thermal ALD of rhodium films on the Rh(111) substrate from the amidinate [Rh(Me-amd)(CO)2] with consecutive NH3 and H2 steps (doses: 10 Pa for 2 s then 100 Pa for 10 s then 100 Pa for 10 s, with 5 s purges, Me-amd: N,N'-dimethylacetamidinate) was studied in a mean-field microkinetic model on r2SCAN+rVV10//rev-vdW-DF2 (worse than guessing on published processes) (remark: this model missed its lab check; the model has no sink for the precursor's carbon, so any that stays limits growth; the slab's lower magnetic state isn't used; unlimited, CVD-like growth from an endless supply of gas, with solid C favoured), where its net Rh growth per cycle (400 °C) equals 12 atoms/nm².